Simulation summary

The (11-20) surface of Ti3WAl2C2 in P3m1 (7.5 Å film) was studied in PBEsol, where its density of states within about 0.2 eV of the Fermi level equals 0.600 states/eV per atom.
Within r²SCAN, Ag4Au in I4/mmm is found to have a density of states within about 0.2 eV of the Fermi level of 0.238 states/eV per atom.
Within PBEsol, the (11-20) surface of HfZrPd4In2 in P-6m2 (8.9 Å film) is found to have a density of states within about 0.2 eV of the Fermi level of 0.720 states/eV per atom.
Within r²SCAN, the (101) surface of RuNi2Al3 in P4/mmm (11.2 Å film) is found to have a density of states within about 0.2 eV of the Fermi level of 0.516 states/eV per atom.